DFT results

K2TeOF4 (Cmcm), at 3 GPa / DFT-r2SCAN (remark: doubtful) / hole effective mass m<sub>h</sub>* harmonically averaged over directions: 6.021 m₀
HfTiGe<sub>2</sub>Si<sub>2</sub> (F222, #22), (010)-plane biaxial strain: +1.6% / DFT-PBE / average DOS within approximately ±0.2 eV of the Fermi level: 0.368 states/eV per atom / elastic strain energy: 8.677 meV per atom / average in-plane stress (tensile positive): 5.378 GPa
MoSeTe (P-6m2, #187), shear strain of +3% between the [11-20] and [0001] directions / rVV10 / elastic strain energy: 0.985 meV per atom / shear stress σ<sub>s</sub>: 0.427 GPa
CsVBr3 (P63/mmc), spins alternating (0001) planes / DFT-PBEsol / net spin moment: 0.00 μB per atom
lead hafnium oxide (PbHfO<sub>3</sub>) (P4mm, #99), uniaxial [001] strain of +0.8% / PET-OMat-S (machine-learned potential) / elastic strain energy: 0.383 meV per atom / uniaxial normal stress (compression negative): 1.024 GPa
Ca6PAsCl6 (P4/mmm) / DFT-PBE / bulk modulus: 39 GPa
GeSi<sub>7</sub> (P-4m2, #115) / SCAN / volume per atom: 20.3 Å³/atom
In<sub>2</sub>GaP<sub>3</sub> (Imm2, #44), shear strain of +3.38% between the [010] and [100] directions / GLLB-SC / calculated energy band gap: 1.70 eV